Computed values

reaction SiH₂I(a) → SiH₂(a) + I(a) on RhSi(011) in the MnP structure with Si termination (axes b < a < c) by optB88-vdW//rev-vdW-DF2 (remark: the same calculation in rev-vdW-DF2 missed its lab check) -> activation barrier from the adsorbed reactant 0.06 eV
Al/Sc-terminated Al₃Sc(111) with adsorbed Al(C₂H₅)₂I by r²SCAN+rVV10//rev-vdW-DF2 (remark: the same calculation in rev-vdW-DF2 missed its lab check on binding energies; an adsorbate has partly split; some starts fell apart, so it may be short-lived) -> harmonic free energy of adsorption at 10 Pa (200 °C) -0.68 eV, harmonic free energy of adsorption at 10 Pa (300 °C) -0.39 eV, harmonic free energy of adsorption at 10 Pa (400 °C) -0.11 eV
a-InGaZnO₄ (low density, 4.75 g/cc), O atom (neighbours Zn at 1.83 Å (which has 3 O), Zn at 1.94 Å (4 O), In at 2.03 Å (5 O)), melt-quench model no. 2, without defects, 1 eV smearing, energy calibration from the experimental ZnO peak position by LAK with a full core hole on r²SCAN geometries (remark: not checked against measurements; a learned potential made the glass) -> peak cross-section of the O K-edge absorption (1st of 2 peaks) 0.69 Mb, peak cross-section of the O K-edge absorption (2nd of 2 peaks) 0.81 Mb
(101)-oriented α-cristobalite SiO₂ with a single-silanol surface concentration of 4.9 × 10¹⁴ cm⁻², surface Si atom (bonded to 4 O; 1.8 Å below the surface's top heavy atom; one of 4 alike) by r²SCAN+rVV10 -> shortest bond length Si-O 1.61 Å, longest bond length Si-O 1.63 Å
polar orthorhombic (Pca21) Hf₀.₅Zr₀.₅O₂ with Y on 3.12% of the cation sites and Ta on 3.12% of the cation sites, σ = 0, one Hf₁₅Zr₁₅YTaO₆₄ SQS supercell, coherent polarization reversal with polar/spacer layer exchange by r²SCAN+rVV10 (remark: another path to the same state is lower) -> volume per cation site (at the transition state) 35.86 Å³, calculated band gap (at the transition state) 4.64 eV
amorphous Al2O3 on amorphous SiO2, O vacancy with added F (charge +1; 0.3 Å into the amorphous Al2O3 from the interface; nearest its centre are F at 0.0 Å, Si at 1.6 Å and Al at 2.0 Å) in a stack by PBEsol on HSE06 geometries (remark: atoms' shifts narrowly missed their lab check; one small model of the interface; includes a wider rearrangement of the stack) -> initial-state Al 2p binding-energy shift caused by the defect (one atom 3.4 Å from the defect's centre, the higher in value of 2 sorts there) 0.85 eV, initial-state O 1s binding-energy shift caused by the defect (one atom 3.8 Å from the defect's centre) 0.19 eV, initial-state Si 2p binding-energy shift caused by the defect (one atom 3.8 Å from the defect's centre) 0.75 eV, initial-state Al 2p binding-energy shift caused by the defect (one atom 3.9 Å from the defect's centre) 0.99 eV
amorphous In-Ga-Zn oxide (In:Ga:Zn = 5:1:6), O atom (bonded to 4 Zn at 1.91 to 2.34 Å), defect-free, quenched sample 1 by r²SCAN with semicore states (remark: such values missed their lab check; a learned potential made the glass) -> quadrupole coupling C_Q of ¹⁷O 4.57 MHz
otherwise H-covered Si(001)-2×1, band of the Ge-Si stretch of SiH3 bonded to Ge (2 modes per cell) at the reacting site after the step Si2H6(g) → SiH3* + SiH3* (at the two atoms of one dimer (bare Ge and bare Ge)), 2.4 nm² cell by rev-vdW-DF2 (remark: not checked against measurements; the product may have lower forms) -> infrared intensity (per cell, field normal to the surface) 0.0 km/mol